DFT results

CCHC(O)O on the (111) surface of platinum
functional: RPBE//rev-vdW-DF2
remark: the same calculation in rev-vdW-DF2 missed its lab check
formation energy referenced to gas-phase CH4, H2O and H2: 5.93 eV

an interstitial O2 molecule in amorphous In-Ga-Zn oxide (In:Ga:Zn = 4:2:3), at a site beside a void where it rests at charge 0 as a triplet O2 molecule, with O bonded to Zn at 2.32 Å, Zn at 2.37 Å, and O bonded to Zn at 2.23 Å, Fermi level at the conduction band minimum, against O2 gas
functional: HSE06
remark: a learned potential made the glass; not checked against measurements, and a related check on crystals missed; without dispersion; one site in one model; includes a lasting rearrangement of the glass
E_f (q = -1): 0.73 eV